Calculated properties

PdNiGeSi in Pmn2₁, biaxial ε∥ = -0.5%, (100) plane | PBE | length of lattice vector a: 3.368 Å | unit-cell parameter b: 5.698 Å | lattice constant c: 6.016 Å | density ρ: 7.646 g/cc | mean NN distance: 2.406 Å | shortest bond length from Pd to its first coordination sphere: 2.454 Å
Pt₂GeSi in Pmc2₁, uniaxial strain ε = +1.5% along [010] | LDA | length of lattice vector a: 3.596 Å | unit-cell parameter b: 12.10 Å | lattice constant c: 5.622 Å | density ρ: 13.33 g/cc | mean NN distance: 2.432 Å | shortest bond length from Si to its first coordination sphere: 2.397 Å